Computed values

K2TiF6 (P-3m1) / r2SCAN meta-GGA / a: 5.701 Å / unit-cell parameter c: 4.603 Å / mass density: 3.077 g/cm³ / mean nearest-neighbour distance: 2.076 Å / minimum interatomic distance: 1.873 Å [measured: a = 5.71, c = 4.65 Å (trigonal), density 3.012 g/cm³ (relative density)]
WMoSSe3 (#8), 2D sheet, 2-layer slab / optB88-vdW / EA: 4.3 eV